DFT results

a free-standing (101) slab of polar orthorhombic (Pca21) Hf0.5Zr0.5O2 with 8 cation layers (P ∥ c, alternating Hf/Zr planes, 1 H2O(ads)/37 Å² on each face) was studied in r2SCAN+rVV10 (remark: not checked against measurements; the bare film is only metastable; it may have no barrier to the lower form; sensitive to the arrangement of H; only metastable), where its change in ionization potential relative to the bare film (from the bulk VBM, averaged over both surfaces) equals 0.27 eV.
a free-standing (011) slab of polar orthorhombic (Pca21) HfO2 with 8 cation layers (polar along c, each face carrying 1 NH in place of 1 O per 37 Å²) was studied in one-shot HSE06 on r2SCAN+rVV10 orbitals and geometries (remark: not checked against measurements; the bare film is only metastable; it may have no barrier to the lower form; sensitive to the arrangement of H; only metastable), where its change in ionization potential relative to the bare film (from the bulk VBM, averaged over both surfaces) equals -0.16 eV.